Simulation summary

At the hybrid DFT (HSE06) level, Pd incorporated on the Cu sublattice in AuCuSn in I4/mmm, tetragonal (1/10 substitution) shows a substitution energy E_sub of -0.85 eV. At the DFT-PBEsol level, N incorporated on the C sublattice (site 2 of 3) in C₅FTi₆ in C2/m, monoclinic (1/20 substitution) shows a substitution energy E_sub of -2.05 eV. At the DFT (r2SCAN) level, Pb substituting for Sn (site 3 of 3) in PdSn4 in C2/m (1 in 24) (remark: doubtful: it includes the strain energy of another functional's geometry) shows a substitution energy E_sub of 0.01 eV. At the hybrid DFT (HSE06) level, Ge substituting for Si (next to 1 Ir, 4 Ni and 4 Pd) in IrPdNi2Si2 in P4mm (1 in 8) (remark: doubtful: it includes the strain energy of another functional's geometry) shows a substitution energy E_sub of 0.76 eV. According to DFT (r2SCAN), Ga incorporated on the In sublattice in Hf₁₀In₃Sb₃ in P-62m, hexagonal (1/6 substitution) has a substitution energy E_sub of -0.82 eV. According to DFT (r2SCAN), Zn incorporated on the Si sublattice in Mn₂SiTa in Fm-3m, cubic (1/8 substitution) has a substitution energy E_sub of 1.62 eV. According to hybrid DFT (HSE06), Nb substituting for Al in γ′-Ni3Al in Pm-3m (1 in 8) has a substitution energy E_sub of 0.88 eV. According to PET-MAD-S 1.6 (machine-learned potential), Ga incorporated on the Al sublattice in Al₃CoSc₃Sn₂ in P31m, trigonal (1/9 substitution) has a substitution energy E_sub of 0.13 eV. According to OFR2, Sn incorporated on the In sublattice in InPt₆W in P4/mmm, tetragonal (1/4 substitution) (remark: doubtful: it includes the strain energy of another functional's geometry) has a substitution energy E_sub of 0.62 eV. At the DFT (r2SCAN) level, Ta incorporated on the Ga sublattice in chalcopyrite silver gallium sulfide in I-42d, tetragonal (1/10 substitution) shows a substitution energy E_sub of 1.52 eV. At the DFT (r2SCAN) level, Cu incorporated on the Nb sublattice in Nb₃Te₄ in P6₃/m, hexagonal (1/12 substitution) shows a substitution energy E_sub of 1.32 eV. At the BEEF-vdW level, Cd substituting for Zn in Zn3Ga5 in R-3m (1 in 12) (remark: doubtful: it includes the strain energy of another functional's geometry) shows a substitution energy E_sub of 0.14 eV. At the BEEF-vdW level, Si substituting for Ga (site 2 of 3) in Sr2Pt3AuGa4 in C222 (1 in 12) (remark: doubtful: it includes the strain energy of another functional's geometry) shows a substitution energy E_sub of 0.06 eV. At the DFT (r2SCAN) level, Zn incorporated on the Al sublattice (site 1 of 2) in Al₃Ba₂ in P-1, triclinic (1/18 substitution) shows a substitution energy E_sub of 0.08 eV. According to DFT-PBEsol, Hg incorporated on the Ga sublattice in GaNi₃Zn₃ in R-3m, rhombohedral (1/4 substitution) has a substitution energy E_sub of 0.97 eV. At the DFT (r2SCAN) level, Lu incorporated on the Ba sublattice (7-fold site) in β-K2SO4-type barium orthosilicate (1/8 substitution) shows a substitution energy E_sub of 2.06 eV.